- Ti2TaMo3 (Cmmm), +2% uniaxial strain along [100]: HISS lowest optical phonon at the zone centre (negative if imaginary) 110.6 cm⁻¹